| crystal | space group | method | result |
|---|---|---|---|
| MnNi6Ir2 | P-1 | DFT-r2SCAN | ħω_p 3.39 eV; RMS Fermi velocity 2.28 ×10⁵ m/s; figure of merit ρ0λ 12.0 ×10⁻¹⁶ Ω m²; lowest Drude plasma frequency 2.75 eV; ωp,max 4.02 eV; ρλ product along the best axis 9.92 ×10⁻¹⁶ Ω m² |
| BaSrFe2O6 | P4/mmm | r2SCAN+U | ħω_p 3.29 eV; RMS Fermi velocity 6.30 ×10⁵ m/s; figure of merit ρ0λ 30.4 ×10⁻¹⁶ Ω m²; lowest Drude plasma frequency 3.27 eV; ωp,max 3.30 eV; ρλ product along the best axis 29.9 ×10⁻¹⁶ Ω m² |
| CaMg4Pd | Pmma | DFT-r2SCAN | ħω_p 5.10 eV; RMS Fermi velocity 7.02 ×10⁵ m/s; figure of merit ρ0λ 14.0 ×10⁻¹⁶ Ω m²; lowest Drude plasma frequency 4.58 eV; ωp,max 5.47 eV; ρλ product along the best axis 12.6 ×10⁻¹⁶ Ω m² |
| Mg5PdAg2 | Pbam | DFT-r2SCAN | ħω_p 6.78 eV; RMS Fermi velocity 10.2 ×10⁵ m/s; figure of merit ρ0λ 11.4 ×10⁻¹⁶ Ω m²; lowest Drude plasma frequency 6.60 eV; ωp,max 6.96 eV; ρλ product along the best axis 11.2 ×10⁻¹⁶ Ω m² |
| TiW3B4 | Pmm2 | DFT-r2SCAN | ħω_p 5.33 eV; RMS Fermi velocity 5.69 ×10⁵ m/s; figure of merit ρ0λ 10.9 ×10⁻¹⁶ Ω m²; lowest Drude plasma frequency 4.69 eV; ωp,max 5.87 eV; ρλ product along the best axis 9.47 ×10⁻¹⁶ Ω m² |
| V3Cu2 | I4/mmm | DFT-r2SCAN | ħω_p 3.23 eV; RMS Fermi velocity 2.82 ×10⁵ m/s; figure of merit ρ0λ 14.1 ×10⁻¹⁶ Ω m²; lowest Drude plasma frequency 2.63 eV; ωp,max 3.49 eV; ρλ product along the best axis 11.8 ×10⁻¹⁶ Ω m² |
| Rb4KCd3F12 | Im-3m | DFT-r2SCAN | ħω_p 0.76 eV; RMS Fermi velocity 1.16 ×10⁵ m/s; figure of merit ρ0λ 110 ×10⁻¹⁶ Ω m²; spin polarization of the current -100 % |
| Ti2Fe | Cmcm | DFT-r2SCAN | ħω_p 3.25 eV; RMS Fermi velocity 2.82 ×10⁵ m/s; figure of merit ρ0λ 14.6 ×10⁻¹⁶ Ω m²; lowest Drude plasma frequency 1.63 eV; ωp,max 4.42 eV; ρλ product along the best axis 8.42 ×10⁻¹⁶ Ω m² |